Simulation summary

formula; case; theory; remark; reactant Ead (negative for exothermic adsorption) [eV]; ΔE_rxn (separated reactants → separated products) [eV]; ΔE_rxn (separated reactants → separated products, best site found) [eV]; relative energy of the adsorbed product state before desorption (separated reactants = 0) [eV]; volatile by-product desorption energy [eV]
α-cristobalite SiO2(101) with 4.9 single silanols per nm²; reaction O-H* + SiH3(NMe2) → O-SiH3* + HNMe2 (first ligand exchange), 1.63 nm² cell; r²SCAN+rVV10; not checked against measurements; -0.73; -0.58; -0.65; -1.36; 0.78